First-principles data

TaF5/Cu(111), clean surface, 1.14 intact molecules per nm² by vdW-DF2 (remark: the same calculation in r2SCAN+rVV10 missed its lab check; counts from the monomer, though the vapour can be largely dimers) -> adsorption energy (negative if bound) -0.31 eV
Ga(NMe2)3 adsorbed on fluorinated bixbyite In2O3(111), with 10.1 F per nm², 0.56 intact molecules per nm² by r2SCAN+rVV10 (remark: not checked against measurements; the gap nearly closes, so it's sensitive to the cell and method; one of several forms of this termination; counts from the monomer, though the vapour can be largely dimers; a bond of the surface opens) -> adsorption energy (negative if bound) -3.54 eV
BCl3 adsorbed on AlN(0001), with NH2 on three in four of the top Al atoms and NH3 on the rest, coverage 1.00 per nm², intact by r2SCAN+rVV10 (remark: not checked against measurements; the slab has an unscreened polarization field) -> adsorption energy (negative if bound) -0.92 eV
N2/W(110) by rev-vdW-DF2 (remark: this method missed its lab check) -> adsorption energy (negative if bound) -1.70 eV, formation energy (against NH3(g) and H2(g)) -0.02 eV
HfCl4 adsorbate on hexagonal La2O3(0001) bearing 10.0 OH per nm² from hydroxylation, 0.83 intact molecules per nm² by RPA+rSE@PBEsol//r2SCAN+rVV10 (remark: not checked against measurements; one of several forms of this termination; the surface is metastable, as it has a lower form; a bond of the surface opens) -> adsorption energy (negative if bound) -3.87 eV
atomic Cl adsorbed on 4H-SiC(0001), with one OH on each top Si atom, coverage of 1.02 × 10¹⁴ cm⁻² by rev-vdW-DF2//r2SCAN+rVV10 (remark: not checked against measurements; a self-trapped state could be lower; the gap nearly closes, so it's sensitive to the cell and method; an idealized termination) -> adsorption energy (negative if bound) -0.57 eV, adsorption energy (against half a free Cl2 molecule) 0.84 eV
ZnEt2 adsorbed on fluorinated monoclinic HfO2(001), with 7.6 bridging F per nm², 0.95 intact molecules per nm² by HSE06-D3//r2SCAN+rVV10 (remark: not checked against measurements; one of several forms of this termination; the surface is metastable, as it has a lower form) -> adsorption energy (negative if bound) -1.29 eV
HCOOH adsorbed on bare Ru(0001), coverage 0.99 per nm², intact by rev-vdW-DF2 (remark: the same calculation in r2SCAN+rVV10 missed its lab check; at best metastable, as a reacted form is lower in r2SCAN+rVV10) -> adsorption energy (negative if bound) -0.84 eV
BuSH adsorbed on Si(100)-(2×1), with one Cl on each dimer atom, coverage 0.85 per nm², intact by rev-vdW-DF2//r2SCAN+rVV10 (remark: not checked against measurements) -> adsorption energy (negative if bound) -0.33 eV
Cl2 on bare beta-Ga2O3(010), 0.73 intact molecules per nm² by rev-vdW-DF2//r2SCAN+rVV10 (remark: not checked against measurements; the surface is metastable, as it has a lower form; at best metastable, as a reacted form is lower in r2SCAN+rVV10) -> adsorption energy (negative if bound) -0.77 eV
AlCpCl2 adsorbed on Al-terminated γ-TiAl(110) by optB88-vdW//rev-vdW-DF2 (remark: the same calculation in rev-vdW-DF2 missed its lab check) -> adsorption energy (negative if bound) -2.05 eV, formation energy (against Al(s), CH4(g), HCl(g) and H2(g)) 1.37 eV
SiCl2 adsorbed on a bare TiSi2 (C54) (001) slab, 0.64 intact molecules per nm² by rev-vdW-DF2 (remark: not checked against measurements; the thin slab distorts; the surface is metastable, as it has a lower form; at best metastable, as a reacted form is lower in r2SCAN+rVV10) -> adsorption energy (negative if bound) -2.76 eV